With SevenNet-0 (machine-learned potential), we obtain for Ni₂CoFe₃ (C2/m) a volume of 11.3 Å³/atom.